compound, system, method, remark, result
CH3CH2OH adsorbed on Ru(0001) precovered with 1.3 dmbd per nm², "1.59 nm² cell, dmbd: 2,3-dimethylbutadiene", rev-vdW-DF2, -, q_Bader(ads) -0.03 e; adsorption-induced work function change -0.28 eV; highest harmonic wavenumber of the adsorbate 3364 cm-1
amorphous In-Zn oxide (In:Zn = 1:5), "Zn atom (bonded to 4 O; 2.51 Å from the defect) at interstitial H (charge -1; as a hydroxyl; nearest metals Zn at 2.5 Å, Zn at 2.5 Å, Zn at 2.6 Å, Zn at 2.7 Å and In at 2.9 Å)", LAK on r²SCAN geometries, "such values missed their lab check; a learned potential made the glass; it may ionize in a larger cell; metals trap two of the electrons, and in HSE06 such forms are almost never as stable as charge +1; includes a lasting rearrangement of the glass", C_Q(⁶⁷Zn) 21.0 MHz
amorphous Ga-Zn oxide (Ga:Zn = 1:1), "O atom (bonded to 1 Ga and 3 Zn; 3.77 Å from the defect) at interstitial H (charge -1; as a hydroxyl; nearest metals Ga at 2.4 Å, Zn at 2.5 Å, Zn at 2.5 Å, Ga at 2.8 Å and Ga at 3.0 Å)", r²SCAN, "not checked against measurements; a learned potential made the glass; metals trap two of the electrons; without the cell's charged background, about 0.2 eV higher per unit of positive charge; with the core hole its sign may differ", "O 1s binding energy shift in the initial-state approximation, relative to the O mean in the pristine film 0.15 eV; initial-state ΔBE(O 1s) vs. the same atom without the defect -0.37 eV"
Si3N4/GaN stack with interfaces on the polar GaN faces, N atom (bonded to 3 Ga at 1.84 to 1.86 Å; 2.6 Å from the defect's centre; 0.9 Å into the GaN from the interface at the N face (000-1) of GaN) at interstitial H (charge -1; 1.0 Å into the amorphous Si3N4 from the interface at the N face (000-1) of GaN) in a stack, r²SCAN ΔSCF on HSE06 geometries, atoms' shifts narrowly missed their lab check; one small model of the interface, N 1s XPS peak shift towards higher binding energy from the mean peak position inside defect-free GaN -1.49 eV
cubic boron nitride, "antisite N on the B sublattice (NB), total magnetization (μB): 0 for q = 0, 1 for q = -1", HSE06, -, offset ΔQ of the potential energy curve minima for charge states 0 and -1 1.88 amu^½ Å; maximum atomic displacement between charge states 0 and -1 0.32 Å
Mg occupying Ti sites at the (113) twin plane in C54 TiSi2, "coverage of 1.4 solute atoms per nm², with c the longest axis and a the shortest", r²SCAN + Landauer transport, this method missed its lab check on pure metals' clean boundaries; may not be converged, excess specific resistance relative to the clean boundary 0.39 fΩ m²; RA 2.06 fΩ m²; average electron reflection coefficient 55.3 %; area-normalized Landauer conductance 0.2686 ×10¹⁵ S/m²
Al2SiO5/GaN(0001) interface with a nearby nitrogen vacancy, "in GaN, 6.2 Å from interface 2 (GaN (000-1), N face, against Al2SiO5), 4 Ga neighbours", HSE06, one site in one model; this method missed its lab check, "(+1/0) charge transition level above the VBM of amorphous Al2SiO5 3.93 eV; thermodynamic transition level (+1/0), energy below the conduction band minimum of amorphous Al2SiO5 1.79 eV; E(0/-1) − EV, with EV of GaN 3.06 eV; thermodynamic transition level (0/-1), energy below the conduction band edge of GaN 0.15 eV; (0/-1) charge transition level above the VBM of amorphous Al2SiO5 4.01 eV; thermodynamic transition level (0/-1), energy below the conduction band minimum of amorphous Al2SiO5 1.71 eV"
cuprite (dicopper oxide), "Ca_i migration, path: the lowest for long-range travel, charge +2", r²SCAN, a rival form or path lies close; it may have changed its form; not checked against measurements, "activation energy for migration in the most favorable orientation, (001) biaxial strain of +2% 0.206 eV; lowest migration barrier over all orientations with uniaxial stress along [110] giving +1% strain 0.191 eV"
"hydroxylated α-cristobalite SiO2(101) (single silanols, 4.9 OH/nm²)", "reaction O-BH2* + NH3 → O-BH(NH2)* + H2 (co-reactant's ligand exchange; following O-H* + BH3 → O-BH2* + H2; the grafted B is bonded to one O of the surface), 1.63 nm² surface cell", HSE06-D3(BJ)//r²SCAN+rVV10, -, "post-reaction slab LUMO (vs. vacuum, any volatile product removed) -1.11 eV"
amorphous Ga2O3, "O atom (bonded to 3 Ga; 2.57 Å from the defect) at an O vacancy holding one H (charge +1; as H on metal; the missing O was bonded to 3 Ga; nearest metals Ga at 1.8 Å, Ga at 2.2 Å, Ga at 2.3 Å, Ga at 3.1 Å and Ga at 3.6 Å)", r²SCAN, such values missed their lab check; a learned potential made the glass, ¹⁷O C_Q 5.58 MHz; asymmetry ηQ of the quadrupole coupling tensor 0.29
amorphous In-Ga-O with In:Ga = 1:5, "Ga atom (bonded to 5 O at 1.90 to 2.00 Å), quenched sample no. 5, free of defects", r²SCAN with semicore states, such values missed their lab check; a learned potential made the glass, C_Q (e²qQ/h) of ⁷¹Ga -13.9 MHz
(100) surface of LiF, "ligand transfer F* + Al(NMe2)3 → NMe2* + AlF(NMe2)2, which hands NMe2 to a top Li atom (originally bonded to 5 F), surface unit cell of 1.18 nm²", HSE06-D3(BJ)//r²SCAN+rVV10, r2SCAN+rVV10 missed its lab check on barriers; a higher saddle may lie on the way; a lower path may exist; a surface atom is also pulled from its site; the product has a lower form; the saddle may be that of another motion, overall activation barrier including product desorption (maximum energy increase from any state to a subsequent one) 4.35 eV